Calculated properties

Cl at a Σ = 5 (001) twist boundary in bcc Mo, Mo substitutional site, 1.4 Å off the boundary plane, 1 solute/0.99 nm² by r2SCAN (remark: this method missed its lab check; the solute relaxes over 1 Å off that site) → segregation energy ΔE_seg from a bulk Mo substitutional site (negative if bound) -1.91 eV
Ge-segregated Mo(110)/Ru(0001) coincidence interface, Mo-site substitution 1.2 Å from the interfacial plane, one impurity atom per 1.05 nm², supercell of 15:16 surface unit cells, 24.7° in-plane rotation, 3% and 0.9% strain applied to Ru by r2SCAN (remark: not checked against measurements; an idealized interface, with no sites tried inside the Ru) → segregation energy ΔE_seg from a bulk Mo substitutional site (negative if bound) -0.35 eV
Zn at the coincidence interface of Mo(110) with Si-terminated 3C-SiC(111), one solute atom per 0.84 nm², matched at 6:5 surface cells, rotated by 19.5°, SiC strained by 2.3% and 0.2% by RPBE (remark: not checked against measurements; an idealized interface, with no sites tried inside the SiC) → minimum segregation energy over all sites, relative to a substitutional site in bulk Mo (negative if bound) -0.06 eV
Ga at the coincidence interface of Mo(110) with O-terminated α-quartz SiO2(0001), one solute atom per 1.19 nm², matched at 17:6 surface cells, rotated by 4.7°, SiO2 strained by -0.9% and -4.3% by r2SCAN (remark: not checked against measurements; an idealized interface, with no sites tried inside the SiO2; the partner has distorted) → minimum segregation energy over all sites, relative to a substitutional site in bulk Mo (negative if bound) -0.71 eV